{"compound": "AuYLa", "space_group": "P4/nmm, no. 129", "method": "DFT-r2SCAN", "absorption cross section per particle volume (C_abs/V) for a small sphere immersed in water, 400 to 700 nm [μm²/μm³]": 21, "absorption cross section per particle volume (C_abs/V) for a small sphere immersed in water, 700 to 1350 nm [μm²/μm³]": 5.3}
{"compound": "Mo2WTa3", "space_group": "P4/mmm, no. 123", "method": "DFT-r2SCAN", "absorption cross section per particle volume (C_abs/V) for a small sphere immersed in water, 400 to 700 nm [μm²/μm³]": 14, "absorption cross section per particle volume (C_abs/V) for a small sphere immersed in water, 700 to 1350 nm [μm²/μm³]": 4.2}
{"compound": "Rh2Sr2Br", "space_group": "P6_3/mmc, no. 194", "method": "r2SCAN+rVV10", "absorption cross section per particle volume (C_abs/V) for a small sphere immersed in water, 400 to 700 nm [μm²/μm³]": 16, "absorption cross section per particle volume (C_abs/V) for a small sphere immersed in water, 700 to 1350 nm [μm²/μm³]": 3.8}
{"compound": "Zn3Ag2", "space_group": "I4/mmm, no. 139", "method": "DFT-r2SCAN", "absorption cross section per particle volume (C_abs/V) for a small sphere immersed in water, 400 to 700 nm [μm²/μm³]": 13, "absorption cross section per particle volume (C_abs/V) for a small sphere immersed in water, 700 to 1350 nm [μm²/μm³]": 2.5}
{"compound": "Bi3Rh2La", "space_group": "Pmc2_1, no. 26", "method": "DFT-r2SCAN", "absorption cross section per particle volume (C_abs/V) for a small sphere immersed in water, 400 to 700 nm [μm²/μm³]": 14, "absorption cross section per particle volume (C_abs/V) for a small sphere immersed in water, 700 to 1350 nm [μm²/μm³]": 5.1}
{"compound": "Cr3VTa2", "space_group": "R-3m, no. 166", "method": "DFT-r2SCAN", "absorption cross section per particle volume (C_abs/V) for a small sphere immersed in water, 400 to 700 nm [μm²/μm³]": 8.0, "absorption cross section per particle volume (C_abs/V) for a small sphere immersed in water, 700 to 1350 nm [μm²/μm³]": 2.4}
{"compound": "ordered Hf1.5Ti0.5N", "space_group": "Amm2, no. 38", "method": "DFT-r2SCAN", "absorption cross section per particle volume (C_abs/V) for a small sphere immersed in water, 400 to 700 nm [μm²/μm³]": 16, "absorption cross section per particle volume (C_abs/V) for a small sphere immersed in water, 700 to 1350 nm [μm²/μm³]": 7.5}
{"compound": "AlGa5Mg", "space_group": "P4/mmm, no. 123", "method": "DFT-r2SCAN", "absorption cross section per particle volume (C_abs/V) for a small sphere immersed in water, 400 to 700 nm [μm²/μm³]": 4.6, "absorption cross section per particle volume (C_abs/V) for a small sphere immersed in water, 700 to 1350 nm [μm²/μm³]": 1.8}